Calculated properties

Compound & Space group & Case & Method & Remark & Result \\
\hline
ramsdellite TiO2 & Pnma & - & DFT (PBEsol) & - & median ħω of optical transitions 5.572 eV \\
La3RhPt2Sn3 & P31m & neutral Pt self-interstitial (Pt_i), calculated in a cell of 27 atoms & r2SCAN+SOC & - & density of states N(E) averaged over approximately EF ± 0.4 eV 0.390 states/eV per atom \\
CaNiN & P42/mmc & Mg substitutional on Ni (Mg_Ni), site fraction 1/8 & r2SCAN meta-GGA & doubtful & net spin magnetisation per cell 2.876 μ_B \\
Cd7HgS8 & P3m1 & neutral Cd vacancy (V_Cd) (site 4 of 7), calculated in a cell of 48 atoms & HSE06 hybrid DFT & doubtful: the moment doesn't fit the electron count, so bands are partly filled on this k-mesh & theoretical largest gap near EF 1.440 eV; theoretical energy of the lowest unoccupied state relative to the highest occupied state 0.000 eV; net spin magnetisation per cell 0.996 μ_B; max. atomic spin moment ms 0.434 μ_B \\
Sc3Au2Al3Zn & Cm & - & r2SCAN-L & - & density of states N(E) averaged over approximately EF ± 0.4 eV 0.576 states/eV per atom \\
rutile-type ZrO2 & P42/mnm & neutral O self-interstitial (O_i), 24-atom simulation cell, Zr-rich chemical potentials & r2SCAN meta-GGA & - & formation energy 6.83 eV \\
SnZnS2 & Cm & - & r2SCAN+D3(BJ)-ATM+SOC & - & theoretical minimum vertical band gap 2.028 eV \\
Zn3Al2Sn3N8 & P-4 & neutral Al self-interstitial (Al_i), 32-atom host supercell, chemical potentials taken from the elemental phases & PET-OMat-S+D3(BJ) (machine-learned potential) & - & formation energy 2.66 eV \\